First-principles data

Task: estimate the r2SCAN+U result for TiVF8 [P4/mmm].
Answer: largest atomic moment 0.76 μB, magnetisation 0.00 T and lead of parallel spins over the best other order -27.7 meV per magnetic atom

Q: What does DFT (r2SCAN) give for Fe3RuSi4 [P4/mmm] (remark: the magnetic order is undecided)?
A: The largest atomic moment is 0.36 μB, the magnetisation is 0.00 T, the size of the spin polarisation at Fermi level is 0.0 % and the lead of parallel spins over the best other order is -1 meV per magnetic atom.